formula; space group; theory; mean density of states in a window of roughly ±0.2 eV centred on E_F [states/eV per atom]; Voigt–Reuss–Hill shear modulus [GPa]; Young's modulus (Voigt–Reuss–Hill average) [GPa]; Drude plasma energy ħω_p averaged over directions [eV]; product of resistivity and electron mean free path, averaged over directions [10⁻¹⁶ Ω m²]; polycrystalline Poisson's ratio ν (Hill average)
La₂LuNi₂; Cmmm, orthorhombic; PBEsol; 0.798; 17.43; 47.61; 3.095; 18.11; 0.366